{"compound": "EuGa2Sb2O7", "space_group": "R32", "system": "121Sb Mössbauer spectrum", "method": "r²SCAN", "antimony isomer shift referenced to InSb [mm/s]": -2.16, "Mössbauer quadrupole coupling of antimony [mm/s]": 14.47, "V_zz(Sb) [×10²¹ V/m²]": -33.0, "EFG asymmetry parameter η at the Sb site": 0.00}
{"compound": "Au3Sb2Sn2", "space_group": "C2/m", "method": "r²SCAN+rVV10", "Au–Sn nearest-neighbor distance [angstrom]": 2.74, "Au–Sb nearest-neighbor distance [angstrom]": 2.81}
{"compound": "CaLa2Mg9", "space_group": "R-3m", "method": "r²SCAN", "unscreened plasma frequency [eV]": 3.01, "√⟨v_F²⟩ [×10⁵ m/s]": 3.61, "interconnect figure of merit ρλ [×10⁻¹⁶ Ω m²]": 21.1, "minimum plasma frequency [eV]": 2.96, "largest principal plasma frequency [eV]": 3.04, "ρ_0λ along the best axis [×10⁻¹⁶ Ω m²]": 20.6}
{"compound": "O6RuScSr", "space_group": "P312", "method": "r²SCAN", "magnetic ordering (Curie) temperature [K]": 213, "T_MF [K]": 323, "θ_CW [K]": 323, "bandwidth of the spin-wave dispersion [meV]": 282}
{"compound": "La2TaRh3Ge4", "space_group": "P-4m2", "method": "r²SCAN", "Ta NQCC (absolute value) [MHz]": 358, "highest ν_NQR(Ta) [MHz]": 76.7}
{"compound": "KO12P3U2", "space_group": "R-3c", "method": "HSE", "maximum absolute site-projected moment within U spheres [μ_B]": 1.69}
{"compound": "Ag6MgSb", "space_group": "P4/mmm", "method": "r²SCAN", "unscreened plasma frequency [eV]": 6.21, "√⟨v_F²⟩ [×10⁵ m/s]": 9.35, "interconnect figure of merit ρλ [×10⁻¹⁶ Ω m²]": 12.7, "minimum plasma frequency [eV]": 6.15, "largest principal plasma frequency [eV]": 6.34, "ρ_0λ along the best axis [×10⁻¹⁶ Ω m²]": 12.6}
{"compound": "CaY2S3", "space_group": "P-3m1", "method": "r²SCAN", "Y–S nearest-neighbor distance [angstrom]": 2.72, "Ca–S nearest-neighbor distance [angstrom]": 2.81}
{"compound": "Ge3Ir4La2Pd", "space_group": "P-4m2", "method": "r²SCAN", "average Bader charge of La [e]": 1.65, "average Bader charge of Ir [e]": -0.97, "average Bader charge of Pd [e]": -0.29, "average Bader charge of Ge [e]": 0.29}
{"compound": "Ba2CuLa4O10Pt", "space_group": "Cmmm", "method": "r²SCAN+U", "absolute local spin moment on Cu including SOC [μ_B]": 0.62, "net spin magnetisation including spin-orbit coupling [μB per formula unit]": 1.00}
{"compound": "Lu5Sn3O", "space_group": "P63/mcm", "method": "r²SCAN", "CIELAB lightness": 73, "a* value": -1, "CIELAB yellow-blue coordinate b*": -1, "chroma in the CIE L*a*b* colour space": 1}
{"compound": "FeGa2Mn", "space_group": "Pmmm", "method": "r²SCAN", "elastic stiffness C11 [GPa]": 248, "elastic stiffness C12 [GPa]": 79.3, "elastic stiffness C13 [GPa]": 40.2, "elastic stiffness C22 [GPa]": 186, "elastic stiffness C23 [GPa]": 81.8, "elastic stiffness C33 [GPa]": 251}